DFT results

With DFT-PBEsol, we obtain for lorandite (TlAsS2) a lattice parameter a of 6.053 Å, a unit-cell parameter b of 11.254 Å, a length of lattice vector c of 12.136 Å and a beta of 104.67 degrees.
With SCAN, we obtain for c-Hf3N4 a bulk modulus K of 237 GPa. Experimentally, Hf3N4 (I-43d) has a bulk modulus of 227 GPa (cubic (c-Hf3N4)).
With hybrid DFT (HSE06), we obtain for inverse spinel MgIn2S4 (space group Imma) a lattice parameter a of 7.664 Å, a unit-cell parameter b of 7.568 Å and a length of lattice vector c of 10.717 Å.
Calculations on alpha-NiS (space group P63/mmc) with PBE+D3 (remark: D3 may have made this false) yield a formation energy per atom of -0.37 eV atom⁻¹. Measurements on it find a formation enthalpy of -92.8 kJ/mol, or -0.481 eV/atom (NiAs type, 298 K).
Calculations on Cr5B3 (space group I4/mcm) with MS2 yield a formation energy per atom of -0.25 eV atom⁻¹. Experimentally, it has a formation enthalpy of -0.3225 eV/atom (tetragonal, 298 K).
Calculations on HfGeO4 (space group I41/a) with r²SCAN+rVV10, corrected for spin-orbit coupling yield a formation energy per atom of -2.90 eV atom⁻¹.
With DFT (LDA), we obtain for c-BP a static ε_r of 9.3. Experiment gives it a static permittivity of 11 (zincblende, 300 K).
With revTPSS, we obtain for zinc-blende CuCl a formation energy per atom of -0.19 eV atom⁻¹. In the lab, it shows a formation enthalpy of -33 kcal/mol (298 K).
Calculations on orthorhombic Ru2Si3 with r²SCAN+rVV10 yield a formation energy per atom of -0.63 eV atom⁻¹.
Calculations on LaPdBi (space group F-43m) with r²SCAN0 yield an atomic volume of 27.4 Å3/atom.
Calculations on PbTaSe2 (space group P-6m2) with DFT (r2SCAN) yield a net magnetization of 0.00 μ_B/atom.
Calculations on D022 VNi3 with MS2 yield a site-resolved spin magnetic moment of V of 0.00 Bohr magnetons and a site-resolved spin magnetic moment of Ni of 0.00 Bohr magnetons.
Calculations on Cr2O3 (space group R-3c) with DFT-PBEsol (remark: the highest of several in any direction) yield a LO phonon frequency at Γ of 667 cm-1.
Calculations on L12 PdCu3 (space group Pm-3m) with DFT (r2SCAN) yield a formation energy per atom of -0.10 eV atom⁻¹.
Calculations on LiSrAlF6 (LiSAF) with DFT-PBE yield a C33 of 95.3 GPa, a C44 of 39.7 GPa and a C66 of 30.2 GPa.
Calculations on KAl3(SO4)2(OH)6 (space group R-3m) with r²SCAN+rVV10 yield a longitudinal elastic wave velocity of 7.15 km/s, a transverse sound velocity v_t of 4.44 km/s and a θ_D of 684 K.